Relaxed structures from a DFT study of the gas-phase ligand exchange IrH2F4 + SiH4 → IrH3F3 + SiH3F

They can include metastable forms and fragments. Learned potentials proposed many of the starting structures.

The reactants' complex (4 F, 6 H, 1 Ir and 1 Si atoms, doublet), relaxed in ωB97X-D3(BJ):
12
pbc="F F F"
Ir 1.388 0.151 -0.576
F 3.118 -0.473 -0.085
F 2.383 1.385 -1.605
F 0.213 -0.857 0.839
F -0.365 1.093 -0.466
H 0.747 -0.097 -1.938
H 1.411 -1.265 -1.141
Si -1.415 -0.213 0.847
H -1.907 -1.109 1.921
H -2.482 1.031 0.938
H -1.942 -0.719 -0.439
H -1.149 1.073 1.704
